First-principles data

Compound  Space group  Method  ΔHf [eV atom⁻¹]
Tl5PbSi3  P-3m1  r²SCAN  0.04